Simulation summary

[r2SCAN+D3(BJ)] magnesium silver chloride (MgAgCl3) in #148 (remark: doubtful): hole conductivity effective mass (directional harmonic mean) = 2.258 m_e
[r²SCAN] Al2InGaP3Sb in #38: hole conductivity effective mass (directional harmonic mean) = 0.210 m_e, shear modulus (VRH average) = 41.84 GPa, Young's modulus (Voigt–Reuss–Hill average) = 105.5 GPa, ΔE_mix vs. Amm2 In3GaP3Sb and Amm2 Al3GaP3Sb = -10.09 meV per atom, polycrystalline Poisson's ratio ν (Hill average) = 0.261, Vickers hardness (empirical model) = 6.318 GPa
[PBEsol+D3(BJ)] Sr4Te3S in #221: hole conductivity effective mass (directional harmonic mean) = 0.333 m_e, shear modulus (VRH average) = 25.92 GPa, Young's modulus (Voigt–Reuss–Hill average) = 64.66 GPa, maximum phonon frequency at Γ (simulation cell) = 162.2 cm^-1, ΔE_mix vs. Fm-3m SrTe and Fm-3m SrS = 71.30 meV per atom, polycrystalline Poisson's ratio ν (Hill average) = 0.247
[r²SCAN] Ca4GeTe3Se2 in P1: hole conductivity effective mass (directional harmonic mean) = 0.665 m_e, ΔE_mix vs. I4 Ca4GeSe5 and I4 Ca4GeTe5 = 22.90 meV per atom
[LDA] MgLi2SiSe2S2 in C2: hole conductivity effective mass (directional harmonic mean) = 1.305 m_e, ΔE_mix vs. I-42m MgLi2SiS4 and I-42m MgLi2SiSe4 = 1.555 meV per atom
[HISS] LaPbSbO6 in P312 (remark: doubtful): hole conductivity effective mass (directional harmonic mean) = 2.130 m_e
[TASK] Al5P2As2Sb in #160: hole conductivity effective mass (directional harmonic mean) = 0.305 m_e
[r²SCAN] cesium rubidium vanadium nitride (CsRbV2N4) in #216 (remark: doubtful): hole conductivity effective mass (directional harmonic mean) = 0.288 m_e